Simulation summary

formula	symmetry	case	method	result
body-centered cubic nickel	-	-	WC	N(E) within ~0.2 eV of EF 1.832 states/eV per atom; mean carrier speed at the Fermi energy 2.913 10⁵ m/s
ScTiBiAlO6	R3	+1.6% biaxial strain in the (0001) plane	DFT-PBEsol	lattice strain Δd/d0 of the (0001) planes -1.474 %
IrPt2Ni5Si8	Pm	+2.4% biaxial strain in the (001) plane	r²SCAN+rVV10	volume 13.3 Å³ per atom
Ge5SnN8	Pm	+1% biaxial strain in the (100) plane	hybrid DFT (HSE06)	calculated band gap 2.62 eV